BaTiO3 (perovskite, 8 f.u. cell, 5 Hf in place of Ti), one quasi-random cell, stress-free, space group Amm2
functional: r2SCAN+rVV10
remark: not checked against measurements
fraction of O character at the top of the valence band: 0.99
normalised weight w_Ti at the conduction band edge: 0.81
normalised weight w_O at the conduction band edge: 0.10
normalised weight w_Hf at the conduction band edge: 0.07

m-hafnium dioxide, Ru_i defect, charge +3, spin 1/2, about Ci symmetry, nucleus: Ru with 6 O at 1.98 to 2.18 Å and 2 Hf at 2.58 Å, part of the defect and with the most spin
functional: DD-PBE0 on HSE06 geometries
spin density integrated over the atom's Voronoi cell: 0.789 electrons

polar orthorhombic (space group No. 29) HfO2 co-substituted with Y (3.12% of cation sites) and Gd (3.12% of cation sites) plus compensating O-site vacancies (1.56% of O sites), zero stress, one Hf30YGdO63 SQS supercell, best unconstrained minimum-energy path found for switching 32 f.u.
functional: r2SCAN+rVV10
remark: 4f levels left out
volume per cation site at the transition state: 33.20 Å^3
computed E_g (at the transition state): 3.9 eV

InGaZnO4 (amorphous, low density, 4.75 g/cm³), O atom (bonded to 2 In and 2 Zn; 3.12 Å from the defect) at interstitial H (charge -1; as H on metal; nearest metals In at 1.9 Å, In at 2.1 Å, In at 2.8 Å, In at 2.8 Å and Zn at 2.9 Å)
functional: DFT-r2SCAN
remark: such values missed their lab check; a learned potential made the glass; the structure isn't a minimum in HSE06; usually not the lowest form at this charge; the sign means little, as η is near 1
C_Q (e²qQ/h) of ¹⁷O: 2.11 MHz
asymmetry parameter of the nuclear quadrupole interaction: 0.97

thermal ALD of Rh on Rh(111) from Rh(EtCp)(cod), then O2, then NH3, doses: 10 Pa for 2 s then 100 Pa for 10 s then 100 Pa for 10 s, with 5 s purges, cod: 1,5-cyclooctadiene
functional: a mean-field microkinetic model on optB88-vdW//rev-vdW-DF2 (worse than guessing on published processes)
remark: this model missed its lab check; depends on steps whose barriers are unknown; the model has no sink for the precursor's carbon, so any that stays limits growth; no growth of Rh, with solid RhO2 favoured; that may be false, as this functional puts deposition too far uphill
net per-cycle Rh growth at 200 °C: 0.00 atoms/nm²

Si(100)-(2×1), with one H on each dimer atom, reaction PCl3 → PCl2* + Cl*, 1.18 nm² cell
functional: HSE06-D3(BJ)//r2SCAN+rVV10
remark: not checked against measurements
reaction energy with the products still adsorbed and the surface annealed, referenced to the separated reactants: -1.15 eV

bare tungsten(110), reaction SiH3(NiPr2) → SiH3* + NiPr2* (SiH3(NiPr2) = (diisopropylamino)silane) at a full inhibitor layer of butanethiol (bound by BuSH → C4H9* + S* + ½ H2; 2.7 per nm²), simulation cell cross-section 1.48 nm²
functional: rev-vdW-DF2//r2SCAN+rVV10
remark: not checked against measurements; an unconfirmed saddle; the inhibitors move aside, over an unknown barrier
apparent barrier (transition state vs. separated reactants): 0.47 eV
activation energy E_a referenced to the adsorbed state: 1.66 eV
inhibitor-induced shift in transition-state energy (inhibited minus uninhibited surface, each at its best site): 3.08 eV

clean (110) surface of molybdenum, I atom (bonded to Hf, and to 3 Mo of the surface; one of 3 alike) of intact adsorbed HfI4, θ = 0.89 nm⁻²
functional: RPBE ΔSCF on r2SCAN+rVV10 geometries
remark: not checked against measurements; partly dissociated, with a bond stretched by over 18%
ΔE_B(I 3d5/2) relative to Hf-bonded I in HfI4 gas with the surface's pre-adsorption work function added: -1.22 eV

a-SiO2 surface at a coverage of 4.1 Si-CH3 nm⁻², etch step (*O)3Si(CH3) + HF(g) + H2O(g) → (*O)3SiF + CH4(g) + H2O(g) (HF replacing CH3, with H2O as the proton's relay), surface Si with pre-reaction bonds to O of 1.61, 1.64 and 1.66 Å and to C of 1.84 Å, of which the 1.84 Å one breaks, lateral cell area 1.45 nm²
functional: HSE06-D3(BJ)//r2SCAN+rVV10
remark: not checked against measurements; one patch of a glass that a learned potential made; one site of one small amorphous model
total binding energy of the two coadsorbed reactants relative to the free molecules and surface (negative if bound): -0.90 eV

4H-SiC (P63mc), Zn on C's site, 4H polytype, hexagonal (h) C site, charge +1, 3 unpaired electrons, no free-carrier scattering, 1e20 defects/cm³, averaged over directions
functional: r2SCAN + T-matrix and Boltzmann transport
remark: this method missed its lab check on dopants that give free carriers; the defect's scattering is probably a little low; leaves out scattering by the defect's spin or reorientation
phonon thermal conductivity at 300 K with mean free paths limited to 20 nm by boundary scattering: 24.2 W/m-K
phonon thermal conductivity at 300 K with mean free paths limited to 100 nm by boundary scattering: 50.3 W/m-K
phonon thermal conductivity at 300 K with mean free paths limited to 1000 nm by boundary scattering: 83.9 W/m-K

acac adsorbed on Si-terminated CoSi2(111), acac: acetylacetonate
functional: RPBE//rev-vdW-DF2
remark: the same calculation in rev-vdW-DF2 missed its lab check
formation energy (gas-phase references: CH4, H2O, H2): 6.26 eV

In-Ga-Zn oxide (amorphous, 3:1:1 metal atomic ratio), O atom (bonded to 3 In and 1 Zn; 3.32 Å from the defect) at an O vacancy holding one H (charge +1; as H on metal; the missing O was bonded to 2 In and 2 Zn; nearest metals Zn at 2.0 Å, In at 2.1 Å, In at 2.4 Å, Zn at 2.6 Å and Zn at 3.1 Å)
functional: DFT-r2SCAN
remark: such values missed their lab check; a learned potential made the glass; the sign means little, as η is near 1
C_Q (e²qQ/h) of ¹⁷O: -2.21 MHz
asymmetry parameter of the nuclear quadrupole interaction: 0.94

Cu monomer at a B step, the kind with triangular microfacets, on Cu(111)
functional: transition-state theory on PBEsol with r2SCAN+rVV10's prefactor
remark: the same calculation in r2SCAN+rVV10 missed its lab check on barriers; only a scale, as the barrier is under 3 kT
terrace diffusion hop rate per path at 25 °C: 2.1e+11 s⁻¹
terrace diffusion hop rate per path at 100 °C: 3.2e+11 s⁻¹
terrace diffusion hop rate per path at 250 °C: 5.4e+11 s⁻¹
terrace diffusion hop rate per path at 400 °C: 7.2e+11 s⁻¹

H interstitial in an amorphous In-Zn mixed oxide (In:Zn = 5:1 by moles of metal)
functional: HISS
remark: a learned potential made the glass; not checked against measurements; leaves out levels buried in the valence band; some of its traps are shallow in r2SCAN, and may ionise in a larger cell
standard deviation over sites of the filled Kohn-Sham defect level (charge -1, as a hydroxyl beside two trapped electrons): 0.37 eV

[Ru(NH3)5(H2O)]²⁺(aq) + NH3(aq) ⇌ [Ru(NH3)6]²⁺(aq) + H2O
functional: PBE0-D3(BJ)/SMD//B3LYP-D4 with 12 explicit outer waters
remark: the same calculation in ωB97M-V/SMD missed its lab check; the method's mean absolute error on like measurements is 2.2 log units
binding constant expressed as log10 K at 25 °C: 6.6

the gas-phase dissociative ionization e⁻ + WF5(OiPr) → WF4(OiPr) + F⁺ + 2 e⁻
functional: ωB97M-V//ωB97X-D3(BJ)
remark: not checked against measurements
E_th (thermochemical, 0 K): 22.29 eV

N-terminated NaCl-type TaN(111)/fcc Cu(111) heterostructure, bottom-to-top order, 9:13 surface-cell match, maximum strain 1.2%, 14° twist between close-packed rows of successive crystals
functional: RPBE
remark: the same calculation in r2SCAN missed its lab check; an idealized interface
Cu-on-TaN work of adhesion: 0.25 J m⁻²

amorphous Al2O3 with 7.2 OH per nm², reaction C6H15OSi* + H* → C6H16OSi at a full inhibitor layer of butyl(dimethylamino)dimethylsilane (bound by SiMe2(nBu)(NMe2) + H* → SiC6H15* + C2H7N; 2.7 per nm²), 1.11 nm² cell
functional: transition-state theory on r2SCAN+rVV10
remark: this method missed its lab check on layers' densities and losses; one patch of a glass that a learned potential made; the slab has a lower form
log10 of net reaction events per site per second at 150 °C, disregarding competing reactions: 2.7
log10 of net reaction events per site per second at 250 °C, disregarding competing reactions: 6.0
log10 of net reaction events per site per second at 350 °C, disregarding competing reactions: 8.1
log10 of net reaction events per site per second at 450 °C, disregarding competing reactions: 9.6

(10-10) surface of AlN with one NH2 group bonded to each outermost aluminum and one hydrogen atom to each outermost nitrogen, band of the Al-N stretch of NH2 bonded to Al and Hf (mixed with the motion of the slab's own bonds; one mode per cell) at the reacting site after the step N-H* + Hf(NMe2)4 → N-Hf(NMe2)3* + HNMe2, supercell cross-section 0.9 nm²
functional: rev-vdW-DF2
remark: the product may have lower forms
harm. freq.: 666 cm^-1

freestanding ZrO2 membrane with (101) faces and 5 cation layers, derived from the tetragonal P42/nmc polymorph, indices based on a 3.6 × 3.6 × 5.2 Å unit cell, F substituted for 2 O per 45 Å² on each face, 2 F per O removed
functional: r2SCAN+rVV10
remark: not checked against measurements; the k-mesh can miss a band edge
bulk-referenced electron affinity (average of the two surfaces): 4.51 eV

gallium zinc oxide (amorphous, 5 Ga per 1 Zn), O atom (bonded to 3 Ga; to 4 Ga without the defect; 2.32 Å from the defect) at an O vacancy (charge 0; the missing O was bonded to 2 Ga and 2 Zn; nearest metals Zn at 1.6 Å, Ga at 1.6 Å, Zn at 2.2 Å, Ga at 2.3 Å and Ga at 3.2 Å)
functional: DFT-r2SCAN
remark: such values missed their lab check; a learned potential made the glass
C_Q (e²qQ/h) of ¹⁷O: 5.50 MHz
asymmetry parameter of the nuclear quadrupole interaction: 0.23

O vacancy decorated with 2 H atoms near the amorphous Al2O3/amorphous In3GaZn2O8 interface, depth in a-In3GaZn2O8 = 2.6 Å, relative to interface 1
functional: HISS
remark: one site in one model; one charge is only metastable; the glass itself may hold the carrier; the passivant doesn't stay bonded at the defect; the defect moves or rebonds away from this site; includes a wider rearrangement of the stack; an unsure charge correction; the same calculation in HSE06 missed its lab check
thermodynamic transition level ε(+4/+3) relative to the valence band maximum of amorphous In3GaZn2O8: 3.26 eV

adsorbed Al(CH2CHCH2)I2 on Al/Rh-terminated RhAl(110)
functional: detailed balance with unit sticking on optB88-vdW//rev-vdW-DF2
remark: the same calculation in rev-vdW-DF2 missed its lab check on binding energies; some starts fell apart, so it may be short-lived
log10 of the desorption rate constant in s⁻¹ at 200 °C: -16.7
log10 of the desorption rate constant in s⁻¹ at 300 °C: -10.5
log10 of the desorption rate constant in s⁻¹ at 400 °C: -6.2

Si-O bond breaking by F⁻ in the water-solvated Si(CH3)2(OH)-OSi(OH)3 cluster model of a low-dielectric-constant organosilicate, direct mechanism with no adduct intermediate, 3 additional explicit waters, etchant concentration 1 mol/L
functional: ωB97M-V/SMD//B3LYP-D4
remark: this method missed its lab check; the change with temperature is unreliable; a lower path may exist
activation free energy at 80 °C (largest rise from the reactants or any earlier minimum): 111.8 kJ/mol
log10 k (Eyring, per bond, k in s⁻¹, 80 °C, 1 M etchant): -3.7